Calculated properties

aniline adsorbed on amorphous SiO2 with 2.1 OSiMe3 and 2.1 OH per nm², coverage 0.69 per nm², intact; r2SCAN+rVV10 in VASP (remark: not checked against measurements; distant slab atoms move, so it may depend on the cell's size; one small patch, and a learned potential made the glass; the surface is metastable, as it has a lower form); Ead (negative values indicate attraction to the surface): -0.84 eV
amorphous InGaZnO4 (cooled at 3 K/ps), O atom (bonded to 3 In at 2.06 to 2.10 Å), defect-free, quenched sample 7; r²SCAN (remark: such values missed their lab check; a learned potential made the glass); oxygen-17 quadrupolar coupling C_Q: 4.72 MHz; EFG asymmetry parameter η: 0.78